Calculated properties

According to DFT (r2SCAN), W2GeSi3 [I41md] (-1% uniaxial strain along [001]) has an E(ε) − E(0) of 2.270 meV/atom and a uniaxial stress σ (positive in tension) of -5.251 GPa.